Calculated properties

* a-SiO₂ with OH coverage of 4.1 nm⁻², C atom (in C12H28HfO4; bonded to 3 H and C; one of 8 alike) of reacted Hf(OiPr)4 (split into C9H21HfO3 (on O) and C3H7O (on Si)), coverage 0.34 × 10¹⁴ cm⁻²: PBEsol ΔSCF on r2SCAN+rVV10 geometries (remark: its lab check passed, but had no case like this; one small patch, and a learned potential made the glass; the surface is metastable, as it has a lower form; other products may be lower) core-level C 1s binding energy (from the vacuum level of the adsorbate-free surface, calibrated to one measured line) 290.05 eV
* a-GaZnO (Ga:Zn = 5:1), O atom (of a hydroxyl; neighbours Ga at 1.89 Å (which has 5 O), Ga at 1.90 Å (5 O); H at 1.004 Å; 1.0 Å from the defect) at interstitial H (charge +1; as a hydroxyl; nearest metals Zn at 2.4 Å, Ga at 2.6 Å, Ga at 2.6 Å, Zn at 2.8 Å and Zn at 2.8 Å), 1 eV line broadening, absolute energy scale set by the measured peak of ZnO: r2SCAN with half a core hole (remark: such values missed their lab check; a learned potential made the glass) onset of the O K-edge absorption (where the cross-section reaches 0.25 Mb) 534.31 eV, centroid of the O K-edge absorption (over 528 to 548 eV) 540.92 eV, peak energy of the O K-edge absorption (1st of 3 peaks) 537.5 eV, peak energy of the O K-edge absorption (2nd of 3 peaks) 540.8 eV, peak energy of the O K-edge absorption (3rd of 3 peaks) 542.7 eV
* BF3 adsorbed on bare rutile SnO2(110), coverage 0.78 per nm², reacted: split into BF2 (on O and Sn) and F (on Sn), 1 B-F bond opened: r2SCAN+rVV10 (remark: not checked against measurements; depends on the slab's thickness; other products may be lower) reactive adsorption energy from the gas (negative if exothermic) -2.27 eV
* Rh(111)/Pca2_1-Hf₀.₅Zr₀.₅O₂(111)/Rh(111) junction in short circuit, 6 cation planes thick, ordered alloy, fcc Rh strained to fit the film, abrupt single-domain model, polarization counted from cubic fluorite, with 1/2 F added for each outermost cation at its top interface, polarized toward the top interface: TASK on r2SCAN+rVV10 geometries (remark: not checked against measurements; rough, as the potential in the film isn't linear; the film became distorted at an interface) shift of the top interface's electron barrier from the stoichiometric interface's 0.39 eV
* (001) surface of monoclinic ZrO₂, bare and reconstructed, recoil ejection of O from the surface, single recoil event of 12.44 eV, O knocked outward at 0° to the surface normal, starting 1.62 Å below the highest atom, 3 O-Zr bonds to the substrate, 1.07 nm² supercell at 0 K: r2SCAN molecular dynamics force pulling the O back (at 40.57 fs) 1.92 eV/Å, force pulling the O back (at 50.78 fs) 1.29 eV/Å, force pulling the O back (at 62.64 fs) 0.86 eV/Å, force pulling the O back (at 78.47 fs) 0.55 eV/Å, force pulling the O back (at 96.2 fs) 0.22 eV/Å
* a-InZnO (In:Zn = 1:3), O atom (bonded to 1 In and 3 Zn; 3.49 Å from the defect) at an O vacancy (charge 0; the missing O was bonded to 2 In and 1 Zn; nearest metals In at 2.0 Å, In at 2.1 Å, Zn at 2.6 Å, Zn at 2.8 Å and Zn at 3.4 Å): DFT-r2SCAN (remark: not checked against measurements; a learned potential made the glass; it may ionize in a larger cell; with the core hole its sign may differ) initial-state O 1s binding-energy shift (relative to its element's mean in the defect-free film) 0.27 eV, initial-state O 1s binding-energy shift (relative to the same atom without the defect) 0.00 eV
* F-terminated monoclinic HfO₂(001) (7.6 bridging F/nm²), O atom (in C5HF6O2; bonded to C, and to Hf of the surface; one of 2 alike) of reacted hexafluoroacetylacetone (enol) (split into C5HF6O2 (on Hf) and H (on O)), coverage 0.95 × 10¹⁴ cm⁻²: PBEsol ΔSCF on r2SCAN+rVV10 geometries (remark: its lab check passed, but had no case like this; one of several forms of this termination; the surface is metastable, as it has a lower form; other products may be lower) core-level O 1s binding energy (from the vacuum level of the adsorbate-free surface, calibrated to one measured line) 537.87 eV, core-level O 1s binding-energy shift (relative to the substrate's own line) 1.35 eV
* saddle point for H migration into the Mo(111) surface, 9.7 hydrogen atoms per square nanometre adsorbed (5 per cell), the most weakly bound one between its most stable site up to 2.15 Å deep and its most stable site 2.15 to 4.3 Å deep, the others staying on the surface: rev-vdW-DF2 largest displacement of a host atom (in the cell, from all its H atoms together) 0.21 Å, strain energy of the host lattice (in the cell, from all its H atoms together) 0.53 eV
* surface step SiH₃CH₃(ads) → CH₃(ads) + SiH₃(ads) on RuSi(110) (CsCl type, Ru/Si termination) with 14.4 preadsorbed Si per nm², supercell area of 0.97 nm²: harmonic transition-state theory on RPBE//rev-vdW-DF2 log10 of the reaction probability per collision from the gas (300 °C) -24.0
* Ge_Ga substitutional defect near the SiO₂/GaN interface, polar-face model, at a depth of 3.2 Å in GaN, measured from interface 1 between its Ga face (0001) and SiO₂: TASK (remark: one site in one model; the same calculation in HSE06 missed its lab check) transition level above valence band of GaN (+1/0) 2.35 eV
* boundary diffusion of O in hcp Ti along the (10-11)[1-210] symmetric tilt boundary: RPBE (remark: the same calculation in r2SCAN missed its lab check) energy of the substitutional O above the most stable state of O there 1.78 eV, energy of the interstitial O above the most stable state of O there 0.00 eV
* ferroelectric o-phase (Pca21) Hf₀.₅Zr₀.₅O₂ (001) layer between two grounded Nb-terminated NbN (111) contacts, 8 cation monolayers, chemically ordered, rocksalt NbN epitaxially strained to the ferroelectric, atomically sharp interfaces, monodomain, P referenced to the Fm-3m fluorite phase: PBEsol with a finer k-mesh on r2SCAN+rVV10 geometries (remark: the same calculation in r2SCAN+rVV10 missed its lab check; an electrode reconstructed; a band edge may be pinned at the Fermi level; electrons in the film probably pin an interface's barrier; includes any change in the interface's bonding) change in the electron barrier on polarization switching (pointing away from the electrode minus toward it) 0.42 eV
* amorphous In-Ga-Zn oxide (In:Ga:Zn = 10:1:1), O atom (neighbours In at 2.01 Å (which has 5 O), In at 2.08 Å (6 O); 3.85 Å from the defect) at an O vacancy (charge +2; the missing O was bonded to 2 In and 1 Ga; nearest metals Ga at 1.3 Å, In at 2.4 Å, In at 2.5 Å, Zn at 2.9 Å and In at 3.3 Å), 1 eV broadening, energy scale calibrated to ZnO's measured peak: LAK with a full core hole on r2SCAN geometries (remark: such values missed their lab check; a learned potential made the glass; includes a lasting rearrangement of the glass) peak energy of the O K-edge absorption (5th of 5 peaks) 544.9 eV
* titanium nitride (TiN) [Fm-3m], ordered alloy with cobalt at a site fraction x = 1/8 on the titanium sublattice, neutral Ti7CoN8 cell of symmetry Fm-3m, in tension along [100], other stresses relaxed: DFT-r2SCAN transverse strain (perpendicular to the load and to [010], at 1% tensile strain) -0.2 %, transverse strain (perpendicular to the load and to [010], at 2.5% tensile strain) -0.5 %, transverse strain (perpendicular to the load and to [010], at 5% tensile strain) -0.9 %, transverse strain (perpendicular to the load and to [010], at 7.5% tensile strain) -1.3 %, transverse strain (perpendicular to the load and to [010], at 10% tensile strain) -1.6 %, transverse strain (perpendicular to the load and to [010], at 12.5% tensile strain) -1.9 %
* bare Ir(111), band of the symmetric Si-C stretch of CH3 bonded to Si (one mode per cell) at the reacting site after the step SiMe3* → SiMe2* + Me* (earlier: SiMe3(NMe2) dissociates at its bond to NMe2), 1.0 nm² cell: rev-vdW-DF2 (remark: such values missed their lab check in r2SCAN+rVV10; the product may have lower forms) harmonic wavenumber 648 cm-1
* amorphous indium gallium zinc oxide with an atomic ratio of In:Ga:Zn = 1:1:2, Zn atom (bonded to 4 O at 1.90 to 2.05 Å), quenched, defect-free, sample ID 8: HSE06 on r2SCAN geometries (remark: such values missed their lab check; a learned potential made the glass) quadrupole coupling C_Q of ⁶⁷Zn 22.4 MHz
* amorphous indium gallium zinc oxide with an atomic ratio of In:Ga:Zn = 3:1:1, O atom (bonded to 1 In, 1 Ga and 1 Zn; to 2 In, 1 Ga and 1 Zn without the defect; 2.64 Å from the defect) at an O vacancy holding two H (charge 0; as two H on metals; the missing O was bonded to 2 In and 1 Ga; nearest metals In at 1.8 Å, Ga at 2.0 Å, In at 2.9 Å, Zn at 3.1 Å and In at 3.3 Å): LAK on r2SCAN geometries (remark: such values missed their lab check; a learned potential made the glass; includes a lasting rearrangement of the glass) quadrupole coupling C_Q of ¹⁷O 5.04 MHz
* ZnInGaO4 [R3m], Mn on Zn's site, ordered model, charge +1, 4 unpaired electrons, no free-carrier scattering, 1e20 defects/cm³, averaged over directions: PBEsol (partly with r2SCAN force constants) + T-matrix and Boltzmann transport (remark: the same calculation in r2SCAN missed its lab check on dopants that give free carriers; the defect's scattering is probably a little low; leaves out scattering by the defect's spin or reorientation; the real, disordered material conducts heat much less well) lattice thermal conductivity at 200 K 33.9 W/(m K), lattice thermal conductivity at 400 K 14.6 W/(m K), lattice thermal conductivity at 600 K 9.43 W/(m K)
* 4H-silicon carbide [P6₃mc], pair made of a S atom occupying a C lattice site and a vanadium atom occupying a Si lattice site, 4H polytype, charge +2, spin 1/2, on the quasi-cubic site of C and the quasi-cubic site of Si, about Cs symmetry, nucleus: V with 4 C at 1.88 to 2.33 Å, 1 S at 2.38 Å and 1 Si at 2.61 Å, part of the defect and with the most spin: DFT-HSE06 (remark: transition-metal guests' couplings missed their lab check; the orbital term is left out, and may be large) principal ⁵¹V hyperfine value (smallest in size) -30.4 MHz, principal ⁵¹V hyperfine value (middle in size) -31.7 MHz, principal ⁵¹V hyperfine value (largest in size) -301 MHz, core-polarization part of the isotropic ⁵¹V hyperfine coupling -241 MHz
* gaseous SiF3(iPr-amd), name: (N,N'-diisopropylacetamidinato)trifluorosilane: binary-encounter-Bethe (BEB) theory on G0W0 levels//ωB97X-D3(BJ) (remark: not checked against measurements) electron-impact ionization rate coefficient (Maxwellian electrons, kT = 2 eV) 4.2e-16 m³/s, electron-impact ionization rate coefficient (Maxwellian electrons, kT = 3 eV) 4e-15 m³/s, electron-impact ionization rate coefficient (Maxwellian electrons, kT = 5 eV) 3e-14 m³/s, electron-impact ionization rate coefficient (Maxwellian electrons, kT = 10 eV) 1.8e-13 m³/s
* V_As defect in the interface region of Al₂O₃ on In₀.₅Ga₀.₅As(110), 7.1 Å into the In₀.₅Ga₀.₅As from interface 1, the upper (110) face of In₀.₅Ga₀.₅As against Al₂O₃, site bonded to 2 Ga + 2 In: DFT-HSE06 (remark: one site in one model) net spin moment (charge state 0) 1 μB, shortest distance across the vacancy, In-In (charge state 0) 3.11 Å, largest Hirshfeld spin of one atom, on Ga (charge state 0) 0.26 μB
* a-InGaO (In:Ga = 1:1), Ga atom (bonded to 4 O; 3.55 Å from the defect) at an O vacancy (charge 0; the missing O was bonded to 1 In and 2 Ga; nearest metals In at 1.5 Å, Ga at 1.8 Å, Ga at 2.5 Å, Ga at 3.0 Å and Ga at 3.6 Å): LAK on r2SCAN geometries (remark: such values missed their lab check; a learned potential made the glass) quadrupole coupling C_Q of ⁷¹Ga 14.7 MHz
* amorphous indium gallium zinc oxide with an atomic ratio of In:Ga:Zn = 5:1:6, O atom (bonded to 2 In and 2 Zn at 2.08 to 2.16 Å), quenched, defect-free, sample ID 7: DFT-r2SCAN (remark: such values missed their lab check; a learned potential made the glass) quadrupole coupling C_Q of ¹⁷O 2.67 MHz, field-gradient asymmetry η 0.38
* oxidation of the Ge–Si bond in SiGe (modeled as a Ge(OH)₃-SiH₃ cluster) by H₂O₂ together with F⁻ in aqueous solution, stepwise oxidation by 1 molar preassociated etchant with 3 added explicit waters: B3LYP-D4/C-PCM (remark: this method missed its lab check; B3LYP-D4 and ωB97M-V disagree, so the saddle may be misplaced; ωB97M-V's barriers for Ge and SiGe are far above those from measured etch rates) Gibbs energy rise at 25 °C (between the two points that set ωB97M-V's barrier) 59.2 kJ/mol